{"formula": "InGaAl₂Se₆", "sg": "P1, No. 1", "xc": "PBEsol", "a [angstrom]": 6.678, "cell length b [angstrom]": 6.733, "cell length c [angstrom]": 6.813}
{"formula": "rock-salt scandium(III) nitride(1 1 0) surface", "case": "film thickness 11.2 Å", "xc": "PBE", "remark": "doubtful", "density of states within about 0.2 eV of the Fermi energy [states/eV per atom]": 0.057}
{"formula": "Co₂NiSi₆(1 0 0) surface", "sg": "I4/mmm, No. 139", "case": "film thickness 7.5 Å", "xc": "r2SCAN+rVV10", "density of states within about 0.2 eV of the Fermi energy [states/eV per atom]": 0.510}
{"formula": "LiInO₂ (lithium indate)", "sg": "R3̄m, No. 166", "xc": "PBE0@PBE", "calculated minimum direct band gap [eV]": 4.724}
{"formula": "TaMo₂CrN₄", "sg": "P6̄m2, No. 187", "case": "neutral Cr vacancy, 32-site supercell, all Δμ = 0 relative to the elemental phases", "xc": "PET-OMat-S (machine-learned potential)", "defect formation enthalpy ΔHf [eV]": 1.61}
{"formula": "SnGeCSi9", "sg": "Cm", "xc": "PBEsol", "formation energy [eV per atom]": 0.21}
{"formula": "HfZrGeTiO₈", "sg": "I4̄, No. 82", "xc": "PBEsol", "density ρ [g/cm^3]": 6.864, "mean distance to the closest neighbouring atom [angstrom]": 1.867, "a [angstrom]": 4.901, "cell length c [angstrom]": 10.44, "average bond length from Zr to its 4 closest atoms [angstrom]": 2.111, "average bond length from Ge to its 4 closest atoms [angstrom]": 1.777}
{"formula": "HfTiSi₂(1 1 0) surface", "sg": "P2₁/m, No. 11", "case": "film thickness 15.1 Å", "xc": "r2SCAN", "remark": "doubtful: it includes the strain energy of another functional's geometry", "E_surf [J/m^2]": 2.20}
{"formula": "Ta₂NbC₃", "sg": "I4/mmm, No. 139", "xc": "LDA", "density of states within about 0.4 eV of the Fermi energy [states/eV per atom]": 0.306}
{"formula": "Au₂InGa₂", "sg": "P6₃/mmc, No. 194", "xc": "PBEsol", "density of states within about 0.4 eV of the Fermi energy [states/eV per atom]": 0.325}
{"formula": "2H β-gallium monoselenide", "case": "I replacing Se, +2.4% biaxial strain in the (0001) plane, 1/16 doping", "xc": "SevenNet-l3i5+D3(BJ) (machine-learned potential)", "substitutional energy [eV]": 0.19}
{"formula": "TiNbW2Al12", "sg": "Fmmm", "case": "Hg substituting for Al (next to 8 Al, 1 Nb, 1 Ti and 2 W), 1 in 24", "xc": "PBE", "remark": "doubtful: it includes the strain energy of another functional's geometry", "substitutional energy [eV]": 1.11}
{"formula": "Na₃CoF₆ (sodium hexafluorocobaltate)", "sg": "Fm3̄m, No. 225", "xc": "SevenNet-0 (machine-learned potential)", "atomic volume [Å3/atom]": 13.1}
{"formula": "Mg₃ZnO₄", "sg": "Cmmm, No. 65", "case": "neutral Mg vacancy (site 1 of 2), 32-site supercell, all Δμ = 0 relative to the elemental phases", "xc": "SevenNet-l3i5 (machine-learned potential)", "defect formation enthalpy ΔHf [eV]": 7.11}
{"formula": "NbAsP(1 0 0) surface", "sg": "C2/m, No. 12", "case": "film thickness 8.0 Å", "xc": "PBEsol", "vacuum work function [eV]": 4.62}
{"formula": "Ge (germanium)", "sg": "R3̄m, No. 166", "case": "with +2% equibiaxial strain applied parallel to (111)", "xc": "LDA", "calculated energy gap between occupied and unoccupied states [eV]": 0.000}
{"formula": "D03 triiron silicide(1 1 0) surface", "case": "film thickness 7.9 Å", "xc": "r2SCAN", "density of states within about 0.2 eV of the Fermi energy [states/eV per atom]": 0.695, "spin polarisation near the Fermi level [%]": -44.54, "maximum atom-resolved spin moment [μB]": 2.834}
{"formula": "InGa5N6", "sg": "R3", "case": "C substituting for N (site 2 of 4), 1 in 12", "xc": "SevenNet-l3i5+D3(BJ) (machine-learned potential)", "substitutional energy [eV]": 2.58}
{"formula": "SnSiO₄", "sg": "I4₁md, No. 109", "xc": "MACE-MPA-0 (machine-learned potential)", "atomic volume [Å3/atom]": 10.3}
{"formula": "PtS (platinous sulfide)", "sg": "P4₂/mmc, No. 131", "case": "As replacing S, -1% biaxial strain in the (001) plane, 1/16 doping", "xc": "SevenNet-l3i5 (machine-learned potential)", "substitutional energy [eV]": 0.73}
{"formula": "Cd₃MgZn₂S₄Se₂", "sg": "P3m1, No. 156", "xc": "SevenNet-0 (machine-learned potential)", "bulk modulus K [GPa]": 53}
{"formula": "LaYTa₂O₈", "sg": "P1, No. 1", "xc": "PBEsol", "atomic volume [Å3/atom]": 12.1}
{"formula": "Fe₃Co₂Pt", "sg": "P4/mmm, No. 123", "xc": "LDA", "total magnetic moment per atom [Bohr magnetons per atom]": 2.00}
{"formula": "fcc technetium(0 0 1) surface", "case": "film thickness 3.9 Å", "xc": "PBE", "E_surf [J/m^2]": 2.85}